Calculated properties

When the (113) surface of TlBa3Cu8Te2Se6 (P4/mmm) is calculated with r2SCAN, the specific surface energy is 0.2 J/m².

When a (1 0 5)-oriented GeSi₅TaW₂ surface (I4mm) is calculated with r2SCAN, the specific surface energy is 2.2 J/m².

When the (10-10) surface of Ba6CoSc2Ta3O18 (P-3m1) (no spin) is calculated with r2SCAN+rVV10, the specific surface energy is 1.7 J/m².

We ran r2SCAN+rVV10 on the (105) surface of Zn4Sb2Te3 (P21212) and found that its specific surface energy is 0.5 J/m².

We ran r2SCAN on a (1 0 1)-oriented CeHf₇O₁₆ surface (P1) (remark: may be polar) and found that its specific surface energy is 1.4 J/m².

When a (0 1 1)-oriented Cu₂MgTe₂ surface (Fdd2) is calculated with r2SCAN (remark: perhaps lowered by a distortion), the specific surface energy is 0.3 J/m².

We ran r2SCAN on a (101̄7)-oriented Ba₃O₉Y₄ surface (R3̄c) and found that its specific surface energy is 1.0 J/m².

We ran r2SCAN+rVV10 on a (0 0 1)-oriented AsIZn₂ surface (Pmmn) and found that its specific surface energy is 0.1 J/m².

We ran r2SCAN on a (1 1 1̄)-oriented Ge₅Nb₁₉ surface (P2/m) and found that its specific surface energy is 2.3 J/m².

When a (2 0 1)-oriented Tc₃W surface (P4₂/mmc) is calculated with r2SCAN, the specific surface energy is 3.0 J/m².

We ran r2SCAN on a (1 1 1)-oriented Ra₂Sn surface (Fm3̄m) and found that its specific surface energy is 0.3 J/m².

We ran r2SCAN on a (112̄6)-oriented Mo₄Nb₃ surface (R3̄m) and found that its specific surface energy is 3.2 J/m².

When a (0 1 0)-oriented LiMg₂PSb surface (P2₁) is calculated with r2SCAN+rVV10 (remark: perhaps lowered by a distortion), the specific surface energy is 0.7 J/m².

We ran r2SCAN on a (011̄2)-oriented Ca₃Hf₅N₈ surface (R3̄m) and found that its specific surface energy is 1.2 J/m².

When a (0 1 0)-oriented AsBiO₃ surface (P1̄) is calculated with r2SCAN+D4, the specific surface energy is 0.3 J/m².

We ran r2SCAN on a (2 2 1)-oriented Al₂PdRh surface (Fm3̄m) and found that its specific surface energy is 1.6 J/m².

We ran r2SCAN on the (01-18) surface of Gd2Fe3Ni7 (R3m) and found that its specific surface energy is 1.9 J/m².

We ran r2SCAN on a (011̄2)-oriented Os₃PtSb₁₂Yb surface (R3̄) and found that its specific surface energy is 1.1 J/m².

We ran r2SCAN on the (10-10) surface of PbTi2SnO6 (R3m) and found that its specific surface energy is 0.8 J/m².

When a (1 1 0)-oriented Cu₃In₆SiTe₁₃Tl surface (P1) is calculated with r2SCAN+rVV10 (remark: may be polar), the specific surface energy is 0.4 J/m².

We ran r2SCAN+rVV10 on the (11-1) surface of α-Bi2O3 (P21/c) and found that its specific surface energy is 0.5 J/m².

When a (1 1 1)-oriented InLaSb₂ surface (Pnma) is calculated with r2SCAN, the specific surface energy is 0.6 J/m².

We ran r2SCAN on the (110) surface of CoCu3Be4 (Im-3m) and found that its specific surface energy is 2.2 J/m².

We ran r2SCAN on a (1 0 1)-oriented C49 Si₂Ti surface and found that its specific surface energy is 1.7 J/m².

When a (0001)-oriented Hf₃Li₂N₄ surface (R3̄m) is calculated with r2SCAN, the specific surface energy is 0.4 J/m².

When a (0001)-oriented HfMoNb₆Ti₂ surface (R3̄m) is calculated with r2SCAN, the specific surface energy is 2.2 J/m².

We ran PBEsol on a (0001)-oriented Ag₄AuSr surface (P6̄m2) and found that its specific surface energy is 0.9 J/m².

We ran r2SCAN+rVV10 on a (1 1 4)-oriented CaPb₄Se₅ surface (I4/mmm) and found that its specific surface energy is 0.4 J/m².

When a (2 1 1)-oriented Ba₂Sn surface (Fm3̄m) is calculated with r2SCAN+rVV10, the specific surface energy is 0.5 J/m².

When a (112̄0)-oriented B₆CdO₁₃Zn₃ surface (R3m) is calculated with r2SCAN, the specific surface energy is 1.2 J/m².

When the (120) surface of TiNbRu2 (Cmmm) is calculated with r2SCAN, the specific surface energy is 2.2 J/m².

We ran r2SCAN+rVV10 on a (0001)-oriented HoTe₂Tl surface (R3̄m) and found that its specific surface energy is 0.3 J/m².